crystal  space group  method  volume [Å³/atom]
AlWNb₂C₂  P6₃mc, #186  r2SCAN meta-GGA  13.0
Cd3BiI3  Pm  PET-OMat-S (machine-learned potential)  45.5
Cs3RbTeHI  I4mm  PBEsol+D3(BJ)  40.7
tetraarsenic triselenide (As₄Se₃)  Pnma, #62  r2SCAN+D3(BJ)  28.4